Computed values

Task: estimate the DFT (r2SCAN) result for monoclinic TiSc5C4 in No. 12.
Answer: magnetisation 0.084 T and spin polarisation at Fermi level -37 %

Task: estimate the DFT (r2SCAN) result for cubic ZnFe7 in No. 225.
Answer: magnetisation 2.30 T and spin polarisation at Fermi level -55 %

Q: What does DFT (r2SCAN) give for tetragonal Rh4Ni3Ge in No. 139?
A: The magnetisation is 0.62 T and the spin polarisation at Fermi level is -71 %.

Task: estimate the r2SCAN+U result for tetragonal PaFe2BiO8 in No. 119.
Answer: magnetisation 0.001 T and spin polarisation at Fermi level 88 %

Q: What does r2SCAN+U give for tetragonal MnCeO4 in No. 119?
A: The magnetisation is 0.41 T and the spin polarisation at Fermi level is 35 %.

Task: estimate the DFT (r2SCAN) result for monoclinic TcMg2Na3O6 in No. 12.
Answer: magnetisation 0.18 T

Task: estimate the r2SCAN+U result for SrCu2GaF8 in P-1.
Answer: magnetisation 0.073 T and spin polarisation at Fermi level -100 %

Task: estimate the r2SCAN+U+rVV10 result for NaVCl4 in C2/c.
Answer: magnetisation 0.16 T

Q: What does r2SCAN+U give for trigonal AlNiAgF6 in No. 163?
A: The magnetisation is 0.20 T.

Q: What does DFT (r2SCAN) give for orthorhombic GaLa2Ge in No. 38?
A: The magnetisation is 0.11 T and the spin polarisation at Fermi level is 49 %.

Task: estimate the DFT (r2SCAN) result for orthorhombic Ga2Pt5Ni in No. 55.
Answer: magnetisation 0.14 T and spin polarisation at Fermi level -24 %

Q: What does DFT (r2SCAN) give for K2TlNpF8 in I-4m2?
A: The magnetisation is 0.11 T.

Q: What does r2SCAN+U give for monoclinic VKO2Cl in No. 11?
A: The magnetisation is 0.11 T.

Task: estimate the DFT (r2SCAN) result for monoclinic RhSc2Y2 in No. 15.
Answer: magnetisation 0.088 T and spin polarisation at Fermi level 0.0 %

Task: estimate the DFT (r2SCAN) result for cubic AlRhCrTi in No. 216.
Answer: magnetisation 0.42 T and spin polarisation at Fermi level -95 %

Task: estimate the DFT (r2SCAN) result for tetragonal Bi3CuTi2 in No. 115.
Answer: magnetisation 0.077 T and spin polarisation at Fermi level 4 %

Q: What does r2SCAN+U give for trigonal CrPbRbF6 in No. 143?
A: The magnetisation is 0.25 T.

Task: estimate the DFT (r2SCAN) result for tetragonal IrCo3 in No. 139.
Answer: magnetisation 1.66 T and spin polarisation at Fermi level -60 %

Q: What does r2SCAN+rVV10 give for rhombohedral Ce3LiK4Se8 in No. 166?
A: The magnetisation is 0.025 T and the spin polarisation at Fermi level is 100 %.

Q: What does r2SCAN+rVV10 give for rhombohedral PuU3Cs4S8 in No. 166?
A: The magnetisation is 0.34 T and the spin polarisation at Fermi level is 100 %.

Task: estimate the DFT (r2SCAN) result for monoclinic Fe13Si2 in No. 12.
Answer: magnetisation 2.19 T and spin polarisation at Fermi level -27 %

Task: estimate the DFT (r2SCAN) result for tetragonal Rh15La5B4 in No. 123.
Answer: magnetisation 0.034 T and spin polarisation at Fermi level -10 %

Q: What does DFT (r2SCAN) give for monoclinic Na2YbC2O6F in No. 15?
A: The magnetisation is 0.080 T.

Task: estimate the r2SCAN+U result for monoclinic Li4Cu3MnP4O16 in No. 6.
Answer: magnetisation 0.082 T

Task: estimate the DFT (r2SCAN) result for Ba2Ca6Pt in Fm-3m.
Answer: magnetisation 0.026 T and spin polarisation at Fermi level -10 %

Q: What does r2SCAN+rVV10 give for monoclinic GdRb3I4Br2 in No. 5?
A: The magnetisation is 0.17 T.

Task: estimate the DFT (r2SCAN) result for tetragonal Ag2PtPd9 in No. 123.
Answer: magnetisation 0.17 T and spin polarisation at Fermi level -36 %

Q: What does DFT (r2SCAN) give for rhombohedral PtSr6Ba3 in No. 166?
A: The magnetisation is 0.029 T and the spin polarisation at Fermi level is -7 %.

Q: What does r2SCAN+U give for monoclinic PuAgKBr5 in No. 15?
A: The magnetisation is 0.20 T.

Q: What does DFT (r2SCAN) give for BaTcF6 in R-3?
A: The magnetisation is 0.30 T.

In experiments on PtFe3 (Cu3Au type, Pm-3m), the saturation moment per atom is 2.24 μB (0 K, ordered state).
Task: estimate the DFT (r2SCAN) result for cubic PtFe3 in No. 225.
Answer: magnetisation 2.11 T and spin polarisation at Fermi level -54 %

Q: What does r2SCAN+U+rVV10 give for monoclinic MoAg3Cl7 in No. 8?
A: The magnetisation is 0.084 T.